DFT results

At the transition-state theory on HSE06-D3(BJ)//r2SCAN+rVV10 level, the reaction O-H* + Ru(dmbd)(CO)3 → O-Ru(CO)3(dmbd·H)* (Ru(dmbd)(CO)3 = tricarbonyl(2,3-dimethylbutadiene)ruthenium) at a full inhibitor layer of acetic acid (bound by AcOH + OH* → C2H3O2* + H2O; 0.7 per nm²) on methylated amorphous SiO2 with 2.8 Si-CH3/nm² and 1.4 OH/nm² (model of SiOCH) (cell footprint 1.45 nm², gas pressure set to 10 Pa) (remark: not checked against measurements; an unconfirmed saddle; one patch of a glass that a learned potential made; the product can fall back, so it assumes a further step that takes 1 s; the slab may have a lower form; with estimated vibrations) shows a log10 of the site-normalized net reaction rate in s⁻¹ at 150 °C, with competing channels neglected of -35.3, a log10 of the site-normalized net reaction rate in s⁻¹ at 250 °C, with competing channels neglected of -31.5 and a log10 of the site-normalized net reaction rate in s⁻¹ at 350 °C, with competing channels neglected of -28.9. At the transition-state theory on optB88-vdW//r2SCAN+rVV10 level, the reaction Ru(tmm)(CO)3 → Ru(tmm)(CO)2* + CO* (Ru(tmm)(CO)3 = tricarbonyl(trimethylenemethane)ruthenium) at a full inhibitor layer of butylamine (bound by BuNH2 → C4H10N* + ½ H2; 2.5 per nm²) on pristine Ru(0001) (cell footprint 1.57 nm², gas pressure set to 10 Pa) (remark: not checked against measurements; from a constrained structure, not a true saddle; the inhibitors move aside, over an unknown barrier; the rate leaves out the wait in a deeper state, so may be far too fast; the top may be a constrained point on the way into the layer; with estimated vibrations) shows a log10 of the site-normalized net reaction rate in s⁻¹ at 150 °C, with competing channels neglected of -6.9, a log10 of the site-normalized net reaction rate in s⁻¹ at 250 °C, with competing channels neglected of -5.7 and a log10 of the site-normalized net reaction rate in s⁻¹ at 350 °C, with competing channels neglected of -4.9. At the transition-state theory on optB88-vdW//r2SCAN+rVV10 level, the reaction Et2S2 → C2H5S* + C2H5S* (Et2S2 = diethyl disulfide) on clean TiN (100) facet (cell footprint 1.16 nm², gas pressure set to 10 Pa) (remark: r2SCAN+rVV10 missed its lab check on sticking probabilities; an upper limit; no saddle was found) shows a log10 of the site-normalized net reaction rate in s⁻¹ at 150 °C, with competing channels neglected of 4.4, a log10 of the site-normalized net reaction rate in s⁻¹ at 250 °C, with competing channels neglected of 4.3, a log10 of the site-normalized net reaction rate in s⁻¹ at 350 °C, with competing channels neglected of 4.3 and a log10 of the site-normalized net reaction rate in s⁻¹ at 450 °C, with competing channels neglected of 4.2. At the transition-state theory on HSE06-D3(BJ)//r2SCAN+rVV10 level, the reaction B2H6 → B2H5* + H* on Cl-covered Si0.5Ge0.5(100)-(2×1) in which both atoms of every dimer carry one Cl each (cell footprint 1.22 nm², gas pressure set to 10 Pa) (remark: r2SCAN+rVV10 missed its lab check on sticking probabilities; a lower path may exist; one random arrangement of the alloy; the product can fall back, so it assumes a further step that takes 1 s; with estimated vibrations) shows a log10 of the site-normalized net reaction rate in s⁻¹ at 150 °C, with competing channels neglected of -19.4, a log10 of the site-normalized net reaction rate in s⁻¹ at 250 °C, with competing channels neglected of -17.2, a log10 of the site-normalized net reaction rate in s⁻¹ at 350 °C, with competing channels neglected of -16.4 and a log10 of the site-normalized net reaction rate in s⁻¹ at 450 °C, with competing channels neglected of -15.8.